According to r2SCAN+D3(BJ), InAlPSb (P3m1) has an electron effective mass m* of 0.11 m_e.
According to PET-OMAD-S (machine-learned potential), a sheet of InS (-1.5% uniaxial strain in its plane, at right angles to a shortest lattice vector) has an E_strain of 1.183 meV/atom and a 2D uniaxial stress σ (positive in tension) of -0.776 N/m.